Simulation summary

Calculations on the reaction [C4H10O3Si]H* + RuO4 → [C4H10O3Si]ORuO2(OH)* at a full inhibitor layer of butyltrihydroxysilane (bound by Si(nBu)(OH)3 → SiC4H11O3* + H*; 2.8 per nm²) on SiOCH model surface of methylated a-SiO2 (2.8 Si-CH3/nm², 1.4 OH/nm²) (supercell area 1.45 nm², p_gas = 10 Pa) with transition-state theory on ωB97M-V//r²SCAN+rVV10 (remark: not checked against measurements; an unconfirmed saddle; its electronic state is in doubt; one patch of a glass that a learned potential made; the product can fall back, so it assumes a further step that takes 1 s; the slab may have a lower form; with estimated vibrations) yield a base-10 logarithm of the per-site net rate in s⁻¹ at 150 °C, assuming no competing reactions of -6.1, a base-10 logarithm of the per-site net rate in s⁻¹ at 250 °C, assuming no competing reactions of -4.8 and a base-10 logarithm of the per-site net rate in s⁻¹ at 350 °C, assuming no competing reactions of -3.8.